{"formula": "Nb4Ta2C3N3", "sg": "No. 164", "xc": "optB88-vdW", "electronic DOS in a window of about ±0.4 eV centered on the Fermi energy [states/eV per atom]": 0.323}
{"formula": "Li2RbF3", "sg": "No. 71", "xc": "HISS", "computed electronic band gap [eV]": 10.45}
{"formula": "monoclinic Ga2S3", "sg": "Cc", "case": "Se substituting for Ga (site 2 of 2), 8.33% Se", "xc": "DFT (r2SCAN)", "total spin moment per cell [μB]": 0.998, "max. atomic spin moment ms [μB]": 0.296}
{"formula": "(110)-oriented Zn4PtY5 surface", "sg": "No. 123", "case": "7.5-Å-thick slab", "xc": "DFT-LDA", "electronic DOS in a window of about ±0.2 eV centered on the Fermi energy [states/eV per atom]": 0.954}
{"formula": "NbTi4C4", "sg": "No. 87", "case": "silicon dopant on a carbon site, on 1 of 16 sublattice sites", "xc": "DFT (r2SCAN)", "unit-cell edge length a [Å]": 6.994, "c-axis lattice parameter [Å]": 4.352, "average of the 6 shortest interatomic distances from the doping site [Å]": 2.351, "change in average atomic volume [%]": 2.933}
{"formula": "(100)-oriented Al5InAs6 surface", "sg": "No. 5", "case": "12.2-Å-thick slab", "xc": "hybrid DFT (HSE06)", "computed electronic band gap [eV]": 1.71}
{"formula": "(100)-oriented SnAg2BeS4 surface", "sg": "No. 82", "case": "8.4-Å-thick slab", "xc": "DFT (r2SCAN)", "ionization potential (IP) [eV]": 5.39}
{"formula": "SnPb6PTe6", "sg": "No. 1", "case": "distant pair", "xc": "DFT-LDA", "remark": "doubtful: it includes the strain energy of another functional's geometry", "energy change ΔE on forming the pair from isolated defects [eV]": 0.183}